compound, case, theory, heat of solution of antimony on the germanium sublattice [eV], ΔH_sol(Sb on Ge site) at saturation [eV], change in supercell volume on replacing one germanium atom with antimony [Å³]
A15 Nb₃Ge, isolated Sb solute atom, DFT (r2SCAN), -1.58, -0.13, 5.8